| crystal | symmetry | theory | remark | formation energy [eV per atom] |
|---|---|---|---|---|
| orthorhombic InAlPAs | Pmm2, No. 25 | PET-OMAD-S (machine-learned potential) | - | -0.33 |
| hexagonal SrZnSn | P6_3/mmc, No. 194 | DFT-PBEsol | - | -0.54 |
| rhombohedral Mg2NF | R-3m, No. 166 | DFT (LDA) | - | -2.01 |
| rhombohedral ScMg3AlO6 | R3m, No. 160 | DFT-r2SCAN | - | -3.20 |
| Mn2OSe | I-42d | DFT-r2SCAN | not the ground state | -1.30 |
| CaYGaSi | Amm2 | mBEEF | doubtful: it includes the strain energy of another functional's geometry | -0.63 |
| Cu5InAl4 | P4/mmm | optB86b-vdW | doubtful: it includes the strain energy of another functional's geometry | -0.08 |
| In3AlSbAs3 | Pmm2 | DFT (LDA) | - | -0.22 |
| tetragonal SrMgPdGe2 | I-4m2, No. 119 | DFT-PBEsol | - | -0.63 |
| cubic CuAlGe | F-43m, No. 216 | DFT-PBEsol | - | 0.07 |
| HgP2 | Pna21 | MS-PBEl | - | 0.02 |
| tetragonal LaZnN | P4_2/mmc, No. 131 | MACE-MPA-0 (machine-learned potential) | - | -0.62 |
| LaAg4In | Cmmm | PBEsol+D3(BJ) | doubtful: it includes the strain energy of another functional's geometry | -0.19 |
| trigonal KMgPCl6 | P312, No. 149 | PBEsol+D3 | - | -1.43 |
| orthorhombic Hf3TaCN3 | Pmm2, No. 25 | DFT-PBEsol | - | -1.54 |
| trigonal In3AlAs2Sb2 | P3m1, No. 156 | DFT-r2SCAN | - | -0.29 |
| orthorhombic BiSbIn2O6 | Pmn2_1, No. 31 | r2SCAN+D4 | doubtful: it includes the strain energy of another functional's geometry | -1.56 |
| hexagonal PdAg3 | P6_3/mmc, No. 194 | DFT-PBEsol | - | -0.04 |
| orthorhombic Ta3Nb3MoW2Mn3 | Imm2, No. 44 | DFT-r2SCAN | - | 0.00 |
| MgZn5Te6 | P-31m | WC | doubtful: it includes the strain energy of another functional's geometry | -0.23 |
| tetragonal Sr2MnSeO6 | I4/m, No. 87 | r2SCAN+rVV10 | not the ground state; doubtful: it includes the strain energy of another functional's geometry | -2.19 |
| monoclinic CuPtAg4 | C2/m, No. 12 | MS-B86bl | doubtful: it includes the strain energy of another functional's geometry | 0.05 |
| trigonal Zr4Sn2CN | P-3m1, No. 164 | optB88-vdW | - | -1.05 |
| tetragonal KMg4Sb3 | P4/mmm, No. 123 | PET-MAD-S 1.6+D3(BJ) (machine-learned potential) | - | -0.62 |
| BiAlPAs | P-4m2 | SCAN | doubtful: it includes the strain energy of another functional's geometry | -0.03 |
| rhombohedral Au2SnSb | R-3m, No. 166 | DFT (LDA) | - | -0.11 |
| InAg4Sn | C2/m | DFT (LDA) | doubtful: it includes the strain energy of another functional's geometry | 0.00 |
| L10 VIr | P4/mmm | rMS-RPBEl | - | -0.56 |
| monoclinic KNaLi2Be4Sb2P2 | Cm, No. 8 | mBEEF | doubtful: it includes the strain energy of another functional's geometry | -0.41 |
| trigonal Mg2Pd3Sb | P-3m1, No. 164 | PET-OMAD-S (machine-learned potential) | - | -0.66 |
| L12-ordered Cu3Ag | - | OFR2 | - | 0.09 |
| trigonal Cd3ZnSTe3 | P3m1, No. 156 | DFT-PBEsol | - | -0.41 |